DFT results

Compound	Case	Method	Remark	NQCC C_Q for ¹⁷O [MHz]
InGaZnO₄ in the amorphous phase	O atom (bonded to 2 In, 1 Ga and 1 Zn at 1.86 to 2.34 Å), non-defective cell, melt-quench realization 1	LAK on r2SCAN geometries	such values missed their lab check; a learned potential made the glass	-3.06